DFT results

| Formula | Functional | Co-Br distance (centre to ligand) [Å] | Intrinsic atomic orbital charge on the central Co [e] | Bader charge on the central Co [e] |
|---|---|---|---|---|
| gaseous CoBr | PBE0-D3(BJ) | 2.208 | 0.54 | 0.53 |
| gaseous CoBr2 | PBE0-D3(BJ) | 2.216 | 1.08 | 1.02 |